{"formula": "TiS₂", "sg": "#164", "case": "[1-100] axis strained uniaxially by +2.4%", "xc": "PBE+D3(BJ)", "mean Fermi velocity [10⁵ m/s]": 3.107, "energy relative to the unstrained cell [meV/atom]": 4.266, "uniaxial stress, positive in tension [GPa]": 3.163}
{"formula": "21R-SiC", "sg": "R3m", "case": "-1% uniaxial strain along [0001]", "xc": "GGA-PBEsol", "mean transverse strain [%]": 0.100}
{"formula": "AgAl", "sg": "#164", "xc": "GGA-PBEsol", "density of states within about 0.2 eV of the Fermi level [states/eV per atom]": 0.306, "Drude plasma energy (mean over directions) [eV]": 6.720, "Drude plasma energy (in the basal plane) [eV]": 6.933, "Drude plasma energy (along c) [eV]": 6.270, "resistivity times mean free path, ρλ (mean over directions) [10⁻¹⁶ Ω m²]": 11.21, "resistivity times mean free path, ρλ (in the basal plane) [10⁻¹⁶ Ω m²]": 10.40}
{"formula": "BaPbTi₂O₆", "sg": "#123", "case": "biaxially strained by +1% in the (110) plane", "xc": "GGA-PBE", "lattice constant a [Å]": 4.007, "lattice constant c [Å]": 8.065, "density [g/cm³]": 6.877, "mean distance to the nearest neighbour [Å]": 2.164, "shortest distance from Ti to its first shell of neighbours [Å]": 1.985, "longest distance from Ti to its first shell of neighbours [Å]": 2.048}